First-principles data

crystal, symmetry, system, theory, result
InAl3P4, P-43m, "Au on In's site, an ordered alloy", HSE06, "distance from the Au atom to its nearest neighbour, P (charge +1) 2.46 Å; displacement of the Au atom from the lattice site (charge +1) 0.01 Å; distance from the Au atom to its nearest neighbour, P (charge 0) 2.40 Å; displacement of the Au atom from the lattice site (charge 0) 0.14 Å; distance from the Au atom to its nearest neighbour, P (charge -1) 2.44 Å; displacement of the Au atom from the lattice site (charge -1) 0.02 Å"
tetragonal InAlP2, P-4m2, Au-for-In substitution (Au_In), DD-RSH-CAM, "distance from the Au atom to its nearest neighbour, P (charge -2) 2.46 Å; displacement of the Au atom from the lattice site (charge -2) 0.02 Å"